HSE06 gives orthorhombic PdSr₂F₆ (Cmce) a theoretical minimum direct band gap of 3.98 eV and a theoretical E_g^SOC of 3.90 eV.
HSE06 predicts that monoclinic SnZnCu₂Te₃Se (Cm) has a theoretical minimum direct band gap of 0.53 eV, a theoretical E_g^SOC of 0.25 eV and a theoretical direct gap E_g,dir with spin-orbit coupling included of 0.37 eV.
HSE06 predicts that monoclinic WScCa₂O₆ (P2₁/c) has a theoretical minimum direct band gap of 1.19 eV.
HSE06 gives rhombohedral In₄HgAs₄Se (R3m) a theoretical minimum direct band gap of 0.30 eV, a theoretical E_g^SOC of 0.17 eV and a theoretical direct gap E_g,dir with spin-orbit coupling included of 0.17 eV.